DFT results

Calculations on ordered In0.4Ga0.4Al0.2P(11-20) surface (R3m, no. 160) (4.0-Å-thick slab) with revPBE+D3(BJ) (remark: doubtful: it includes the strain energy of another functional's geometry) yield an E_surf of 0.88 J/m^2. Calculations on covellite CuS(0001) surface (P6_3/mmc, no. 194) (13.7-Å-thick slab) with r2SCAN (remark: doubtful: it includes the strain energy of another functional's geometry) yield an E_surf of 0.69 J/m^2. Calculations on Heusler TiCo2Sn(110) surface (Fm-3m, no. 225) (4.2-Å-thick slab) with r2SCAN (remark: doubtful: it includes the strain energy of another functional's geometry) yield an E_surf of 1.91 J/m^2. Calculations on B20 CoSi(001) surface (6.6-Å-thick slab) with PBE+D2 (remark: doubtful: it includes the strain energy of another functional's geometry) yield an E_surf of 2.58 J/m^2. With PBEsol, we obtain for Cd2ZnTe3(110) surface (Cmc2_1, no. 36) (13.2-Å-thick slab) an E_surf of 0.25 J/m^2. Calculations on Li2Au3Sn(010) surface (C2/m, no. 12) (4.2-Å-thick slab) with PBE yield an E_surf of 0.62 J/m^2. Calculations on TiGeSi(100) surface (Fdd2, no. 43) (3.7-Å-thick slab) with r2SCAN (remark: doubtful: it includes the strain energy of another functional's geometry) yield an E_surf of 1.61 J/m^2. With PBE, we obtain for δ-HfN(110) surface (9.6-Å-thick slab) an E_surf of 2.60 J/m^2. With PBE, we obtain for the (110) surface of B2 HfRu (Pm-3m) (11.5 Å film) an E_surf of 2.31 J/m^2. Calculations on the (100) surface of CoPtGeSi (Pmn21) (7.0 Å film) with PBEsol yield an E_surf of 1.98 J/m^2. Calculations on trigonal Te(0001) surface (P3_221, no. 154) (10.0-Å-thick slab) with LAK yield an E_surf of 0.50 J/m^2. With PBE+rVV10L, we obtain for the (110) surface of Au (Im-3m) (4.6 Å film) (remark: doubtful: it includes the strain energy of another functional's geometry) an E_surf of 1.01 J/m^2. Measurements on Au (Fm-3m) find a mean surface energy of 1.41 J/m² (near melting point). Calculations on RbGdSe2(11-20) surface (R-3m, no. 166) (4.2-Å-thick slab) with MACE-MPA-0 (machine-learned potential) yield an E_surf of 0.44 J/m^2. Calculations on Al3As2Sb(010) surface (Imm2, no. 44) (18.8-Å-thick slab) with PET-OMAD-S (machine-learned potential) yield an E_surf of 0.79 J/m^2. With LDA, we obtain for ZnO(100) surface (P4_2/mnm, no. 136) (8.3-Å-thick slab) an E_surf of 1.05 J/m^2. With revPBE, we obtain for Cs2GeCl6(111) surface (Fm-3m, no. 225) (5.9-Å-thick slab) (remark: doubtful: it includes the strain energy of another functional's geometry) an E_surf of 0.01 J/m^2. Calculations on w-BN(10-10) surface (P6_3mc, no. 186) (19.9-Å-thick slab) with PET-OMat-S (machine-learned potential) yield an E_surf of 2.07 J/m^2. Calculations on the (0001) surface of C40 VSi2 (P6422) (10.6 Å film) with r2SCAN (remark: doubtful: it includes the strain energy of another functional's geometry) yield an E_surf of 2.11 J/m^2. With EAM (force field), we obtain for MgAl(10-10) surface (R-3m, no. 166) (9.6-Å-thick slab) an E_surf of 0.65 J/m^2. With LDA, we obtain for CuPt-type Ga0.5In0.5As(11-20) surface (8.3-Å-thick slab) (remark: doubtful: it includes the strain energy of another functional's geometry) an E_surf of 0.65 J/m^2. Calculations on the (100) surface of BiAs (C2/m) (14.4 Å film) with PET-OMAD-S (machine-learned potential) yield an E_surf of 0.25 J/m^2. Calculations on ordered Ge0.5SiSn0.5C(010) surface (Cm, no. 8) (5.2-Å-thick slab) with PBE yield an E_surf of 1.33 J/m^2. With PET-OMat-S (machine-learned potential), we obtain for the (110) surface of chalcopyrite CuGaS2 (I-42d) (9.4 Å film) an E_surf of 0.41 J/m^2. With PBEsol, we obtain for the (11-20) surface of MgCd2SeTe2 (P3m1) (6.7 Å film) an E_surf of 0.33 J/m^2. Calculations on brookite TiO2(010) surface (13.9-Å-thick slab) with optB88-vdW (remark: doubtful: it includes the strain energy of another functional's geometry) yield an E_surf of 1.30 J/m^2. Experimentally, TiO2 (brookite, Pbca) has a mean surface energy of 1 J/m² (calorimetry). With MS2, we obtain for Li2MnO2F(010) surface (Cc, no. 9) (4.4-Å-thick slab) (remark: doubtful: it includes the strain energy of another functional's geometry) an E_surf of 1.37 J/m^2. With optB86b-vdW, we obtain for Rb3Bi(0001) surface (P6_3/mmc, no. 194) (5.8-Å-thick slab) (remark: doubtful: it includes the strain energy of another functional's geometry) an E_surf of 0.22 J/m^2. Calculations on CoNiGeSi(010) surface (Pmc2_1, no. 26) (17.4-Å-thick slab) with PBE (remark: doubtful: it includes the strain energy of another functional's geometry) yield an E_surf of 2.14 J/m^2. With r2SCAN, we obtain for ordered Sc0.75In0.25N(11-20) surface (R-3m, no. 166) (4.8-Å-thick slab) (remark: doubtful: it includes the strain energy of another functional's geometry) an E_surf of 2.89 J/m^2. Calculations on the (100) surface of HfVSi (P4/nmm) (3.6 Å film) with r2SCAN yield an E_surf of 2.71 J/m^2. With PBEsol, we obtain for zinc-blende GaN(110) surface (15.9-Å-thick slab) an E_surf of 1.94 J/m^2. Calculations on the (0001) surface of Mn3Ir (P63/mmc) (8.0 Å film) with RPBE (remark: doubtful) yield an E_surf of 2.41 J/m^2.